Calculated properties

r²SCAN + spin-orbit coupling run on RhCo3As4 (space group No. 6) finished: magnetic anisotropy energy = 0.0069 meV per magnetic atom